{"formula": "Ag2MgSiS4", "sg": "#42", "xc": "B1WC", "threshold energy for strong absorption (10 per micrometer) [eV]": 4.066, "reflectance at 589 nm [%]": 16.72, "index of refraction at 589 nm": 2.384, "extinction coefficient at 589 nm": 0.000, "index of refraction at 193 nm": 2.458, "extinction coefficient at 193 nm": 1.105}
{"formula": "Ag3CuSr4Ba4Sb4", "sg": "#215", "xc": "DFT (PBEsol)", "threshold energy for strong absorption (10 per micrometer) [eV]": 0.491, "reflectance at 589 nm [%]": 41.83, "index of refraction at 589 nm": 3.386, "extinction coefficient at 589 nm": 2.012, "index of refraction at 193 nm": 0.916, "extinction coefficient at 193 nm": 1.611}
{"formula": "ordered AgAl0.5Ga0.5S0.5Se1.5", "sg": "#1", "xc": "BEEF-vdW", "threshold energy for strong absorption (10 per micrometer) [eV]": 2.455, "reflectance at 589 nm [%]": 26.02, "index of refraction at 589 nm": 3.065, "extinction coefficient at 589 nm": 0.220, "index of refraction at 193 nm": 2.104, "extinction coefficient at 193 nm": 1.959}
{"formula": "Sn2Ca6NF", "sg": "#225", "xc": "DFT (LDA)", "threshold energy for strong absorption (10 per micrometer) [eV]": 0.887, "reflectance at 589 nm [%]": 41.60, "index of refraction at 589 nm": 3.405, "extinction coefficient at 589 nm": 1.979, "index of refraction at 193 nm": 0.874, "extinction coefficient at 193 nm": 1.327}